Computed values

With GAM, we obtain for SnSi₅ (R32, No. 155) a formation energy of 0.13 eV/atom.

Calculations on Co₂Pd₅Ni₅ (C2/m, No. 12) with hybrid DFT (HSE06) (remark: doubtful: it includes the strain energy of another functional's geometry) yield a formation energy of -0.22 eV/atom.

With DFT (r2SCAN), we obtain for MgCuZn₂Se₄ (I-42m, No. 121) a formation energy of -0.77 eV/atom.

With SOGGA, we obtain for Mg₂Zn₅O₇ (Imm2, No. 44) (remark: doubtful: it includes the strain energy of another functional's geometry) a formation energy of -1.76 eV/atom.

With SG4, we obtain for SnSb₆Te₁₀ (R-3m, No. 166) (remark: doubtful: it includes the strain energy of another functional's geometry) a formation energy of -0.13 eV/atom.

With DFT (r2SCAN), we obtain for Co₃AgRu₃ (I4mm, No. 107) (remark: doubtful: it includes the strain energy of another functional's geometry) a formation energy of 0.28 eV/atom.

Calculations on CrPt₅ (Cmmm, No. 65) with DFT-PBEsol yield a formation energy of -0.17 eV/atom.

With SCAN+rVV10, we obtain for SrPbSSe (R3m, No. 160) a formation energy of -1.49 eV/atom.

Calculations on VPt₄Ge₃ (I4/mmm, No. 139) with DFT (LDA) yield a formation energy of -0.21 eV/atom.

With hybrid DFT (HSE06), we obtain for SrGaAlSe4 (P4/nbm) a formation energy of -1.32 eV/atom.

Calculations on Sr₂Pd₄ZnPb₃ (P-4m2, No. 115) with DFT-PBEsol yield a formation energy of -0.47 eV/atom.

With RPA@r²SCAN, we obtain for TiTa2VC3 (R3m) a formation energy of -0.66 eV/atom.

Calculations on IrCo₃Pt (R3m, No. 160) with DFT (r2SCAN) yield a formation energy of 0.01 eV/atom.

Calculations on La₂Zn₅In₃ (P-4m2, No. 115) with r²SCAN+SOC yield a formation energy of -0.42 eV/atom.

Calculations on In₄SeS₄ (C2/m, No. 12) with DFT (r2SCAN) yield a formation energy of -0.65 eV/atom.

Calculations on Pt₂Ni₃In₄ (P3m1, No. 156) with DFT (r2SCAN) yield a formation energy of -0.28 eV/atom.

With TPSS, we obtain for CdBe₂HgTe₄ (I-42m, No. 121) (remark: doubtful: it includes the strain energy of another functional's geometry) a formation energy of -0.26 eV/atom.

Calculations on Ti₃RuZn₂ (P4/mmm, No. 123) with r²SCAN+rVV10 (remark: doubtful: it includes the strain energy of another functional's geometry) yield a formation energy of -0.43 eV/atom.

With hybrid DFT (HSE06), we obtain for Co₅Ni₃Pt₂ (Amm2, No. 38) (remark: doubtful: it includes the strain energy of another functional's geometry) a formation energy of -0.17 eV/atom.

Calculations on In₄Sn₄Bi₃Sb (P-43m, No. 215) with r²SCAN+rVV10 (remark: doubtful: it includes the strain energy of another functional's geometry) yield a formation energy of 0.16 eV/atom.

Calculations on BaZnIn (P6₃/mmc, No. 194) with DFT-PBEsol yield a formation energy of -0.31 eV/atom.

With PET-OMat-S (machine-learned potential), we obtain for Mn₅Fe (Cmmm, No. 65) a formation energy of -0.01 eV/atom.

Calculations on Sn₂BiSbSe₅ (Cmc2₁, No. 36) with r²SCAN-L yield a formation energy of -0.30 eV/atom.

Calculations on TiVHf₂S₈ (P-3m1, No. 164) with DFT (r2SCAN) (remark: doubtful: it includes the strain energy of another functional's geometry) yield a formation energy of -1.51 eV/atom.

With r²SCAN-L, we obtain for CaPt2ZnGa (P4/nmm) a formation energy of -0.84 eV/atom.

With DFT-PBEsol, we obtain for Y₃Co₇Au₂ (R-3m, No. 166) a formation energy of -0.22 eV/atom.

Calculations on ZrNiSb (Cmcm, No. 63) with r²SCAN+D3(BJ) yield a formation energy of -0.47 eV/atom.

Calculations on Fe₂PtCo₂NiGa₂ (P-4m2, No. 115) with vdW-DF-cx (remark: doubtful: it includes the strain energy of another functional's geometry) yield a formation energy of -0.22 eV/atom.

Calculations on Ga₆As₅Sb (Pm, No. 6) with DFT-PBEsol yield a formation energy of -0.26 eV/atom.

Calculations on Li₂TlICl₂ (I-42m, No. 121) with rMS-RPBEl yield a formation energy of -1.34 eV/atom.

Calculations on Fe₂CoPd₃ (P2/m, No. 10) with r²SCAN+rVV10 (remark: doubtful: it includes the strain energy of another functional's geometry) yield a formation energy of -0.08 eV/atom.

With DFT (LDA), we obtain for InCu₅Sn₂ (Pmm2, No. 25) (remark: doubtful: it includes the strain energy of another functional's geometry) a formation energy of 0.08 eV/atom.